DFT results

La3Y3Al2C2 [Fmmm]; DFT (r2SCAN); mean bond length at the La site for 2-fold coordination 2.601 Å
Mg2La3ScZr2O2 [Fmmm]; DFT (r2SCAN); mean bond length at the La site for 2-fold coordination 2.624 Å